Zr3Ni2PdAl3 (P-62m) by r2SCAN meta-GGA => formation energy per atom -0.70 eV per atom
Cs2NSe6 (P-1) by r2SCAN meta-GGA => formation energy per atom -0.55 eV per atom
Na2SnSe3 (C2/m) by r2SCAN+rVV10 => formation energy per atom -0.95 eV per atom
RuIn3 (P42/mnm) by GGA-PBE => formation energy per atom -0.14 eV per atom
Pb4O3I2 (C222) by GGA-PBE => formation energy per atom -0.94 eV per atom
SiBrF3 (R3m) by HSE06 hybrid DFT => formation energy per atom -2.70 eV per atom
Na2CrMn3P3 (C2/c) by r2SCAN meta-GGA => formation energy per atom -0.60 eV per atom
NaMnF4 (P21/c) by r2SCAN+rVV10 => formation energy per atom -2.98 eV per atom
LuZn5 (P6/mmm) by r2SCAN meta-GGA => formation energy per atom -0.29 eV per atom
Mg2Cr5S7 (Cm) by r2SCAN meta-GGA => formation energy per atom -1.05 eV per atom
CoRh9 (C2/m) by r2SCAN meta-GGA => formation energy per atom 0.02 eV per atom
K4MnO3I2 (P21/m) by r2SCAN+rVV10 => formation energy per atom -1.85 eV per atom